First-principles data

Formula & System & Method & Remark & log10[uptake rate on W(110) / uptake rate on Si₃N₄] at 150 °C & log10[uptake rate on W(110) / uptake rate on Si₃N₄] at 250 °C & log10[uptake rate on W(110) / uptake rate on Si₃N₄] at 350 °C \\
\hline
bare W(110) vs. amorphous Si₃N₄, NH₂ and NH densities 4.3 and 4.3 nm⁻² & initial uptake of bis(tert-butylimido)bis(dimethylamido)molybdenum after the inhibitor acetic acid (100 Pa; a layer with a one-molecule gap in each cell wherever it stays), under 10 Pa of precursor & transition-state theory on r²SCAN+rVV10 (no better than guessing on published processes) & this method missed its lab check on sticking probabilities; first steps on ideal surfaces, not a film's selectivity; one patch of a glass that a learned potential made; the slab has a lower form; this approach missed its lab check on selectivity; uptake on Si3N4 is rough; uptake on W(110) is rough & -37.3 & -30.2 & -25.3 \\